Computed values

monoclinic SrCdZnO3 (P21/m) by r2SCAN → formation energy relative to the convex hull 42 meV atom⁻¹, cohesive energy E_c 4.07 eV per atom, ρ_calc 6.45 g/cm3
Ba3AgBiO6 (R-3c) by r2SCAN → Pugh's ductility index (B/G) 2.63, longitudinal sound velocity 4.29 km/s, shear-wave speed c_s 2.16 km/s, Debye velocity 2.42 km/s, θ_Debye 277 K, minimum lattice thermal conductivity 0.71 W/m·K
monoclinic Sr2Ni5B4 (C2/m) by r2SCAN → Ni 3d PDOS per atom integrated over occupied states 8.9, nickel 3d band centre (filled states only, Fermi level at zero) -1.95 eV, B 2p PDOS per atom integrated over occupied states 2.8, boron 2p band centre (filled states only, Fermi level at zero) -4.12 eV
orthorhombic silver potassium carbonate (Ibca) by r2SCAN → bulk modulus 40 GPa
hexagonal LiBeSb (P63mc), Mössbauer hyperfine parameters of 121Sb by r2SCAN → δ(Sb) relative to InSb 1.91 mm/s, Sb quadrupole coupling constant -1.16 mm/s, antimony electric field gradient (V_zz) 2.65 ×10²¹ V/m², quadrupole asymmetry parameter for antimony 0.00
cubic ZrRhCuGa (F-43m) by r2SCAN → ε″ (interband, 3 eV) 15, ε″ (interband, 5 eV) 14
Ag2AuI4 (P-42m) by r²SCAN+rVV10 → shortest Au–I distance 2.74 Å, shortest Ag–I distance 2.78 Å
tetragonal NaAcS2 (I41/amd) by r²SCAN+rVV10 → m_e* (∥ ab) 0.88 m₀, conduction-band effective mass along c 0.52 m₀
tetragonal Sc5Rh2Pt (I4/mcm) by r2SCAN → mean Sc Bader volume 12.4 Å^3, mean Rh Bader volume 27.2 Å^3, mean Pt Bader volume 38.8 Å^3
triclinic C2H16N2Na4O16P4Zn (P-1) by r²SCAN+rVV10 → C45 2.1 GPa, C46 -0.7 GPa, C56 -0.5 GPa
monoclinic Ba2ZnB2S6 (C2/m) by HSE06 → calculated band-gap energy 2.06 eV
triclinic CsPu(SO4)2 (P-1) by HSE06 → calculated minimum direct band gap 3.79 eV